First-principles data

Q: What does r2SCAN molecular dynamics give for the recoil ejection of Si(NH2) from the surface of Si(100)-(2×1), with one NH2 and one H on each dimer, and every NH2 on the same side of the row (kick along the outward normal to the group Si(NH2) as a whole, which has 3 Si-Si bonds to the surface and whose Si lies 2.25 Å below the highest atom, 1.18 nm² cell at 0 K) (remark: not checked against measurements)?
A: The outward translational energy of desorbed Si(NH$_{2}$) (estimated, 8.5 eV recoil) is 0.23 eV and the outward translational energy of desorbed Si(NH$_{2}$) (estimated, 8.967 eV recoil) is 0.83 eV.